First-principles data

transition-state theory on rev-vdW-DF2//r2SCAN+rVV10 run on H/Si(001)-(2×1), H-covered everywhere but the reaction site, reaction SiHCl3(g) → SiHCl2* + Cl* (dissociative adsorption) at neighbouring atoms of two dimers in one row (bare Si and bare Si), lateral cell area of 2.36 nm² (remark: r2SCAN+rVV10 missed its lab check on barriers) finished: log10(rate/s⁻¹) per free site from the gas at 1 Torr, 400 °C = 2.8, log10(rate/s⁻¹) per free site from the gas at 1 Torr, 600 °C = 2.6, log10(rate/s⁻¹) per free site from the gas at 1 Torr, 800 °C = 2.5, log10(rate/s⁻¹) per free site from the gas at 1 Torr, 1000 °C = 2.4, log10(k/s⁻¹) from the adsorbed state at 400 °C = 11.0, log10(k/s⁻¹) from the adsorbed state at 600 °C = 11.3
detailed balance with unit sticking on optB88-vdW//rev-vdW-DF2 run on Ru(CH2CHCH2)2(cod) adsorbed on Ru(0001), cod: 1,5-cyclooctadiene (remark: the same calculation in rev-vdW-DF2 missed its lab check on binding energies) finished: log10(k_des/s⁻¹) at 200 °C = 1.6, log10(k_des/s⁻¹) at 300 °C = 4.3, log10(k_des/s⁻¹) at 400 °C = 6.2
rev-vdW-DF2 run on Al(C2H5)2 adsorbed on Al-terminated RuAl(100) finished: net Bader charge of the adsorbate = 0.29 e, Δφ on adsorption at 1.07 nm² per adsorbate = -0.06 eV, upper end of the adsorbate's harmonic vibrational spectrum = 2976 cm⁻¹
PBEsol run on fcc Rh(111)/Rh(111) interface with 3.6 × 10¹⁴ C atoms/cm² between the two sides, lower layer first, close-packed directions parallel, aligned electrodes (remark: the same calculation in r2SCAN missed its lab check; an idealized interface) finished: minimum work of separation = 4.55 J/m²
RPBE run on interstitial C at the asymmetric 52.2° grain boundary (3 -4 0)/(2 -11 10) (Σ75) in fcc Cu, site ranked 1 of 70 from the most stable by a learned potential, 1.04 solute atoms per nm² (remark: not checked against measurements) finished: energy of segregation from the most favorable bulk Cu site (negative for exothermic segregation) = -0.74 eV
RPBE//r2SCAN+rVV10 run on α-cristobalite SiO2(101) slab with 4.9 single Si–OH groups per square nanometer of surface, reaction O-H* + NbF5 → O-NbF4* + HF (first ligand exchange), lateral cell size 1.63 nm² (remark: r2SCAN+rVV10 missed its lab check on barriers) finished: intrinsic activation energy (adsorbed state to transition state) = 0.83 eV, transition state energy ETS referenced to the non-interacting reactants = 0.44 eV, reverse energy barrier from the product state before desorption = 0.62 eV, overall energy barrier including desorption (largest rise from any state to a subsequent one) = 0.83 eV
ωB97M-V//ωB97X-D3(BJ) run on the gas-phase dissociative ionization e⁻ + SiCl(NMe2) → Si(NMe2)⁺ + Cl + 2 e⁻ (remark: not checked against measurements) finished: thermochemical threshold at 0 K = 10.84 eV
r2SCAN+rVV10 run on short-circuited ZrN(111)/Pca2_1-Hf0.5Zr0.5O2(001)/ZrN(111) heterostructure with each electrode terminated by its Zr plane, 8 cation planes thick, ordered alloy, rock-salt ZrN strained to fit the film, abrupt single-domain model, polarization counted from cubic fluorite, at the interface that the polarization points toward (remark: not checked against measurements; the electrode is strained by up to 6.7%; the film reconstructed here) finished: height of the first electrode layer above the film's outermost cations = 2.73 angstrom, vertical buckling in the electrode's terminating layer at the interface = 0.30 angstrom, total Bader charge in the interface-side half of the electrode slab = 5.59 e/nm², average Bader charge per O atom in the film's outermost O layer = -1.40 e, largest outward offset of the film's O from its terminal cation layer = 1.40 angstrom